Calculations on a TiNb2V(110) slab in F-43m (4.5 Å thick layer) with PBEsol+DMFT yield a largest local d moment surviving at long times in the paramagnet of 1.116 μ_B, a largest unscreened (instantaneous) d-shell local moment of 2.223 μ_B and a quasiparticle mass renormalization of 1.552.
Calculations on trirutile Ta2VO6 with PBEsol+DMFT (remark: not the ground state) yield a largest local d moment surviving at long times in the paramagnet of 2.893 μ_B and a largest unscreened (instantaneous) d-shell local moment of 2.994 μ_B.
Calculations on the S_{i}^{0} defect in VSnS3Te in P3m1 (periodic cell with 24 atoms) with PBEsol+DMFT yield a largest local d moment surviving at long times in the paramagnet of 1.964 μ_B and a largest unscreened (instantaneous) d-shell local moment of 2.462 μ_B.
With PBEsol+DMFT, we obtain for the Pb_{Nb} defect (5-fold site) in BaNb4O6 in P4/mmm (12.5% Pb substitution) a largest local d moment surviving at long times in the paramagnet of 0.172 μ_B and a largest unscreened (instantaneous) d-shell local moment of 1.559 μ_B.
Calculations on a Ti6MnP2(10-10) slab in P-62m (17.6 Å thick layer) with PBEsol+DMFT yield a largest local d moment surviving at long times in the paramagnet of 0.458 μ_B, a largest unscreened (instantaneous) d-shell local moment of 1.948 μ_B and a quasiparticle mass renormalization of 1.278.
With PBEsol+DMFT, we obtain for TaMo in P4mm a largest local d moment surviving at long times in the paramagnet of 0.099 μ_B and a largest unscreened (instantaneous) d-shell local moment of 1.746 μ_B.
With PBEsol+DMFT, we obtain for Ag2FeGeSe4 in Pmn21 a largest local d moment surviving at long times in the paramagnet of 3.791 μ_B and a largest unscreened (instantaneous) d-shell local moment of 3.851 μ_B.
Calculations on FePt3Ni2 in P-1 with PBEsol+DMFT yield a largest local d moment surviving at long times in the paramagnet of 2.834 μ_B and a largest unscreened (instantaneous) d-shell local moment of 2.990 μ_B.
With PBEsol+DMFT, we obtain for MoGe5N8 in Pmna (well-separated dopants) a largest local d moment surviving at long times in the paramagnet of 1.595 μ_B and a largest unscreened (instantaneous) d-shell local moment of 2.143 μ_B.
With PBEsol+DMFT, we obtain for the W_{Ta} defect in TaCo2 in Fd-3m (1-in-8 replacement) a largest local d moment surviving at long times in the paramagnet of 0.254 μ_B and a largest unscreened (instantaneous) d-shell local moment of 1.479 μ_B.
With PBEsol+DMFT, we obtain for A15 trichromium silicide a largest local d moment surviving at long times in the paramagnet of 0.178 μ_B, a largest unscreened (instantaneous) d-shell local moment of 1.918 μ_B and a quasiparticle mass renormalization of 1.246.
Calculations on VB in Pnma with PBEsol+DMFT yield a largest local d moment surviving at long times in the paramagnet of 0.060 μ_B, a largest unscreened (instantaneous) d-shell local moment of 1.763 μ_B and a quasiparticle mass renormalization of 1.179.
Calculations on Heusler TiCo2Al with PBEsol+DMFT yield a largest local d moment surviving at long times in the paramagnet of 0.352 μ_B and a largest unscreened (instantaneous) d-shell local moment of 1.582 μ_B.
With PBEsol+DMFT, we obtain for the v_{V}^{0} defect (site 1 of 2) in ZrV3C4 in R-3m (periodic cell with 32 atoms) a largest local d moment surviving at long times in the paramagnet of 0.154 μ_B and a largest unscreened (instantaneous) d-shell local moment of 1.721 μ_B.
With PBEsol+DMFT, we obtain for MoPt6Pd in P4/mmm a largest local d moment surviving at long times in the paramagnet of 0.248 μ_B and a largest unscreened (instantaneous) d-shell local moment of 1.807 μ_B.
With PBEsol+DMFT, we obtain for a neutral Mn vacancy in a sheet of CrMnSe4 (36-atom cell) a largest local d moment surviving at long times in the paramagnet of 3.112 μ_B and a largest unscreened (instantaneous) d-shell local moment of 3.352 μ_B.
Calculations on a vanadium dopant on a chromium site in CrRh3 in Pm-3m (1-in-8 replacement) with PBEsol+DMFT yield a largest local d moment surviving at long times in the paramagnet of 1.677 μ_B and a largest unscreened (instantaneous) d-shell local moment of 2.639 μ_B.
Calculations on the Si_{Co} defect in CsCl-type CoFe (1-in-16 replacement) with PBEsol+DMFT yield a largest local d moment surviving at long times in the paramagnet of 2.399 μ_B and a largest unscreened (instantaneous) d-shell local moment of 2.672 μ_B.
Calculations on the In_{Ta}^{0} defect in TaNi6In in P4/mmm (periodic cell with 32 atoms) with PBEsol+DMFT yield a largest local d moment surviving at long times in the paramagnet of 0.105 μ_B and a largest unscreened (instantaneous) d-shell local moment of 1.018 μ_B.
With PBEsol+DMFT, we obtain for the (110) surface of ZrPd2In in P4/mmm (4.8 Å film) a largest local d moment surviving at long times in the paramagnet of 0.021 μ_B, a largest unscreened (instantaneous) d-shell local moment of 0.777 μ_B and a quasiparticle mass renormalization of 1.011.
Calculations on the Ni_{Cu} defect in Sr2CuCrO3S in P4/nmm (12.5% Ni substitution) with PBEsol+DMFT yield a largest local d moment surviving at long times in the paramagnet of 2.888 μ_B and a largest unscreened (instantaneous) d-shell local moment of 3.037 μ_B.
With PBEsol+DMFT, we obtain for a CoNi2(0001) slab in P-3m1 (12.0 Å thick layer) a largest local d moment surviving at long times in the paramagnet of 1.037 μ_B, a largest unscreened (instantaneous) d-shell local moment of 1.675 μ_B and a quasiparticle mass renormalization of 2.605.
With PBEsol+DMFT, we obtain for the V_{As}^{0} defect in RbMnAs in P4/nmm (periodic cell with 24 atoms) (remark: doubtful: this method may have relaxed the cell to another structure than the given one) a largest local d moment surviving at long times in the paramagnet of 3.701 μ_B and a largest unscreened (instantaneous) d-shell local moment of 3.818 μ_B.
Calculations on the Br_{Te} defect (site 6 of 7) in Mo3VSeTe7 in P3m1 (1-in-21 replacement) with PBEsol+DMFT yield a largest local d moment surviving at long times in the paramagnet of 0.870 μ_B and a largest unscreened (instantaneous) d-shell local moment of 2.079 μ_B.